PBEsol+DMFT gives DyFe4Si2 (P4_2/mnm, No. 136) a largest lasting moment of a d shell in the paramagnet of 0.695 μB, a largest instantaneous moment of a d shell of 1.885 μB and a mass enhancement of the quasiparticles of 1.941.
r²SCAN predicts that Y2ZnSi (C2/m, No. 12) has a volume of 21.9 Å³/atom.